Q: What does DFT-HSE06 give for Hf2RePt in P4/mmm (remark: without LO-TO splitting)?
A: The highest zone-center phonon is 210 cm⁻¹.

Task: estimate the DFT-PBEsol result for BeMgSe$_{4}$Zn$_{2}$ in I$\bar{4}$2m (remark: without LO-TO splitting).
Answer: highest zone-center phonon 481 cm⁻¹

Q: What does DFT-HSE06 give for AgGa$_{5}$In in P4/mmm (remark: without LO-TO splitting)?
A: The highest zone-center phonon is 156 cm⁻¹.

Task: estimate the DFT-PBEsol result for AuS$_{3}$SrY in Cmcm (remark: without LO-TO splitting).
Answer: highest zone-center phonon 304 cm⁻¹

Task: estimate the rVV10 result for α-tetrathiafulvalene (C$_{6}$H$_{4}$S$_{4}$) (at 2 GPa) (remark: without LO-TO splitting).
Answer: highest zone-center phonon 3155 cm⁻¹

Q: What does PET-MAD-S 1.6 (machine-learned potential) give for Hg2Be3S4Se in I-4m2 (remark: without LO-TO splitting)?
A: The highest zone-center phonon is 594 cm⁻¹.

Task: estimate the PET-MAD-S 1.6 (machine-learned potential) result for HgPb$_{2}$SnTe$_{4}$ in Cmmm (remark: without LO-TO splitting).
Answer: highest zone-center phonon 117 cm⁻¹

Q: What does DFT-PBEsol give for Cd$_{2}$PtY in Cmcm (remark: without LO-TO splitting)?
A: The highest zone-center phonon is 167 cm⁻¹.